{"formula": "aqueous [Ru(C6H5O7)(H2O)3]", "case": "octahedral, doublet, ligand bound by 1 alcohol O and 2 carboxyl O, protonated at carboxyl O; ligand, in any protonation state: citrate", "xc": "B3LYP-D4/C-PCM with no outer waters", "bond length from Ru to the ligand's alcohol O [Å]": 1.909, "minimum Ru–O_carboxyl bond distance [angstrom]": 2.020, "length of the longest ruthenium–carboxyl oxygen bond [angstrom]": 2.032, "length of the shortest Ru–OH₂ bond [angstrom]": 2.117, "longest Ru–water bond distance [angstrom]": 2.137}
{"formula": "[Ru(C4H3O6)(H2O)3] in water", "case": "octahedral, doublet, ligand bound by 1 alcohol O and 2 carboxyl O, protonated at alcohol O; ligand, in any protonation state: L-tartrate", "xc": "B3LYP-D4/C-PCM with no outer waters", "bond length from Ru to the ligand's alcohol O [Å]": 1.918, "minimum Ru–O_carboxyl bond distance [angstrom]": 2.029, "length of the longest ruthenium–carboxyl oxygen bond [angstrom]": 2.037, "length of the shortest Ru–OH₂ bond [angstrom]": 2.118, "longest Ru–water bond distance [angstrom]": 2.130}